First-principles data

r2SCAN on HSE06 geometries gives Ir on Al's site in α-Al2O3 in R-3c (charge -2, spin 1, about C3 symmetry, nucleus: O with 4 Al at 1.84 to 2.00 Å, 4.87 Å from the atom with the most spin, mean of 3 alike) (remark: this charge is never the stable one; in a test radical the isotropic part was over 25% off the all-electron value) an isotropic ¹⁷O HFCC of -1.96 MHz and an electron–nuclear dipolar coupling constant T for ¹⁷O (A∥ = A<sub>iso</sub> + 2T) of -0.36 MHz. HSE gives a S–C defect pair (S<sub>O</sub>–C<sub>O</sub>) in monoclinic gallium oxide (charge +1, spin 1/2, on the O site with 3 Ga at a mean 1.91 Å and the O site with 3 Ga at a mean 1.91 Å, about C1 symmetry, nucleus: O with 3 Ga at 1.84 to 1.92 Å, 2.9 Å from the atom with the most spin) (remark: this charge is never the stable one) an isotropic ¹⁷O HFCC of -13.2 MHz, an electron–nuclear dipolar coupling constant T for ¹⁷O (A∥ = A<sub>iso</sub> + 2T) of -4.93 MHz, a C<sub>Q</sub>(¹⁷O) of 6.60 MHz, an asymmetry of the EFG tensor of 0.14, a local spin population from Voronoi analysis of 0.028 electrons and an atomic s spin population ρ<sub>s</sub> (PAW sphere) of 0.002 electrons. r2SCAN on HSE06 geometries predicts that a H–Y defect pair (H<sub>i</sub>–Y<sub>Zr</sub>) in monoclinic zirconia in P2<sub>1</sub>/c (charge -1, spin 1/2, about C1 symmetry, nucleus: O with 4 Zr at 2.15 to 2.29 Å, 2.15 Å from the atom with the most spin) (remark: this charge is never the stable one; in a test radical the isotropic part was over 25% off the all-electron value) has an isotropic ¹⁷O HFCC of -3.57 MHz and an electron–nuclear dipolar coupling constant T for ¹⁷O (A∥ = A<sub>iso</sub> + 2T) of -6.11 MHz. PBEsol on HSE06 geometries gives Ta on Hf's site in HfZrO4 in Pc (polar orthorhombic phase, Hf and Zr in alternate (001) planes, charge -2, spin 1/2, about C1 symmetry, nucleus: O with 2 Hf at 2.13 to 2.26 Å and 2 Zr at 2.15 to 2.25 Å, 3.7 Å from the atom with the most spin) (remark: this charge is never the stable one) an isotropic ¹⁷O HFCC of -6.62 MHz, an electron–nuclear dipolar coupling constant T for ¹⁷O (A∥ = A<sub>iso</sub> + 2T) of -1.65 MHz, a C<sub>Q</sub>(¹⁷O) of -1.41 MHz and a local spin population from Voronoi analysis of 0.025 electrons. DD-PBE0 on HSE06 geometries gives a vanadium atom occupying a Hf lattice site in m-hafnium oxide (charge -2, spin 3/2, about C1 symmetry, nucleus: O with 3 Hf at 2.09 to 2.19 Å and 1 V at 2.20 Å, 2.2 Å from the atom with the most spin) an isotropic ¹⁷O HFCC of 1.59 MHz, an electron–nuclear dipolar coupling constant T for ¹⁷O (A∥ = A<sub>iso</sub> + 2T) of 0.31 MHz, a C<sub>Q</sub>(¹⁷O) of -0.74 MHz and a local spin population from Voronoi analysis of 0.032 electrons. r2SCAN on HSE06 geometries gives a Te atom occupying an O lattice site in bixbyite indium oxide in Ia-3 (charge +1, spin 1/2, about C1 symmetry, nucleus: O with 4 In at 2.14 to 2.28 Å, 3.36 Å from the atom with the most spin) (remark: this charge is never the stable one; in a test radical the isotropic part was over 25% off the all-electron value) an isotropic ¹⁷O HFCC of -46.7 MHz and an electron–nuclear dipolar coupling constant T for ¹⁷O (A∥ = A<sub>iso</sub> + 2T) of -8.85 MHz. PBEsol on HSE06 geometries gives a Ti atom occupying a Hf lattice site in zircon-type hafnium silicate (charge +1, spin 1/2, about C1 symmetry, nucleus: O with 1 Si at 1.65 Å and 2 Hf at 2.17 to 2.26 Å, 2.41 Å from the atom with the most spin) an isotropic ¹⁷O HFCC of -20.5 MHz, an electron–nuclear dipolar coupling constant T for ¹⁷O (A∥ = A<sub>iso</sub> + 2T) of -33.0 MHz, a C<sub>Q</sub>(¹⁷O) of 2.55 MHz and a local spin population from Voronoi analysis of 0.209 electrons. PBEsol on HSE06 geometries gives Ga on Si's site next to S on O's site in α-quartz SiO2 in P3221 (charge 0, spin 1/2, about C1 symmetry, nucleus: O with 2 Si at 1.62 Å, 3.35 Å from the atom with the most spin) an isotropic ¹⁷O HFCC of -4.44 MHz, an electron–nuclear dipolar coupling constant T for ¹⁷O (A∥ = A<sub>iso</sub> + 2T) of -1.77 MHz, a C<sub>Q</sub>(¹⁷O) of -5.05 MHz and a local spin population from Voronoi analysis of 0.014 electrons. DD-PBE0 on HSE06 geometries predicts that a Ti–F defect pair (Ti<sub>Mg</sub>–F<sub>O</sub>) in magnesium oxide (MgO) (charge +1, spin 1, about C4v symmetry, nucleus: O with 5 Mg at 2.05 to 2.11 Å and 1 Ti at 2.16 Å, 2.16 Å from the atom with the most spin) has an isotropic ¹⁷O HFCC of 0.92 MHz, an electron–nuclear dipolar coupling constant T for ¹⁷O (A∥ = A<sub>iso</sub> + 2T) of 1.83 MHz, a C<sub>Q</sub>(¹⁷O) of -0.40 MHz and a local spin population from Voronoi analysis of 0.057 electrons. HSE gives an Al–Al defect pair (Al<sub>Ge</sub>–Al<sub>Ge</sub>) in α-quartz germanium dioxide (charge -1, spin 1/2, about C1 symmetry, nucleus: O with 1 Ge at 1.71 Å and 1 Al at 1.73 Å, 2.73 Å from the atom with the most spin) an isotropic ¹⁷O HFCC of -8.86 MHz, an electron–nuclear dipolar coupling constant T for ¹⁷O (A∥ = A<sub>iso</sub> + 2T) of -8.16 MHz, a C<sub>Q</sub>(¹⁷O) of -6.10 MHz, an asymmetry of the EFG tensor of 0.07, a local spin population from Voronoi analysis of 0.045 electrons and an atomic s spin population ρ<sub>s</sub> (PAW sphere) of 0.001 electrons. DD-PBE0 on HSE06 geometries predicts that a Mg–F defect pair (Mg<sub>Ti</sub>–F<sub>O</sub>) in tetragonal strontium titanate (charge 0, spin 1/2, on the O site with 4 Sr and 2 Ti at a mean 2.49 Å, about C1 symmetry, nucleus: O with 1 Ti at 1.84 Å, 1 Mg at 2.01 Å and 4 Sr at 2.72 to 2.85 Å, 2.78 Å from the atom with the most spin) (remark: this charge is never the stable one; some of the distortion may be the host's own) has an isotropic ¹⁷O HFCC of -8.49 MHz, an electron–nuclear dipolar coupling constant T for ¹⁷O (A∥ = A<sub>iso</sub> + 2T) of -9.65 MHz, a C<sub>Q</sub>(¹⁷O) of -1.18 MHz and a local spin population from Voronoi analysis of 0.056 electrons. DD-PBE0 on HSE06 geometries predicts that a Pd atom occupying a Zn lattice site in zinc oxide (ZnO) (charge -1, spin 1/2, about Cs symmetry, nucleus: O with 3 Zn at 1.90 to 1.91 Å, 2.61 Å from the atom with the most spin) has an isotropic ¹⁷O HFCC of -2.56 MHz, an electron–nuclear dipolar coupling constant T for ¹⁷O (A∥ = A<sub>iso</sub> + 2T) of -1.50 MHz, a C<sub>Q</sub>(¹⁷O) of 3.07 MHz and a local spin population from Voronoi analysis of 0.005 electrons.